Computed values

According to PBE, LiPt7 (Fm-3m) has a density of states N(E) averaged over approximately E$_F$ ± 0.2 eV of 1.150 states/eV per atom.

In experiments on CuS (covellite, P63/mmc), the density is 4.68 g/cm³ (specific gravity). In experiments on CuS (zincblende, F-43m), a = 5.387 Å (film, electron diffraction). According to r²SCAN+D3(BJ), cubic CuS (cupric sulfide) (F$\bar{4}$3m) has a theoretical density of 4.699 g/cm^3, a mean NN distance of 2.222 Å, a unit cell dimension a of 5.132 Å and a minimum Cu–neighbor distance d$_{min}$ of 2.222 Å.

According to GFN1-xTB (tight binding), Ga5As4Sb (I-4m2) has a G$_{Hill}$ of 27.00 GPa, a VRH-averaged elastic modulus E of 69.78 GPa, an elastic stiffness coefficient c$_{11}$ of 97.66 GPa, an elastic stiffness coefficient c$_{12}$ of 26.78 GPa, an elastic stiffness coefficient c$_{13}$ of 43.22 GPa and an elastic stiffness coefficient c$_{33}$ of 81.69 GPa.

At the r2SCAN level, hexagonal PdMg$_2$ (P6$_2$22) shows a density of states N(E) averaged over approximately E$_F$ ± 0.4 eV of 0.344 states/eV per atom.

According to Stillinger-Weber (force field), Zn3SSeTe (P3m1, trigonal) has an incompressibility of 91 GPa.

According to PBE+D3(BJ), rhombohedral TiPS$_3$ (R$\bar{3}$) ((0001) in-plane biaxial strain of +2%, no out-of-plane cell relaxation) has a calculated bandgap of 0.00 eV.

According to PBE, orthorhombic CoFe$_3$B$_4$ (Imm2) (-0.5% [100] uniaxial strain) has a unit cell dimension a of 2.910 Å, a b lattice parameter of 2.948 Å, a c lattice constant of 14.86 Å, a theoretical density of 7.026 g/cm^3, a mean NN distance of 1.961 Å and a minimum first-shell coordination distance d$_{min}$ of B of 1.797 Å.

At the HSE06@PBE level, trigonal PtSnS$_3$Se (P3m1) shows a calculated smallest direct gap of 1.903 eV.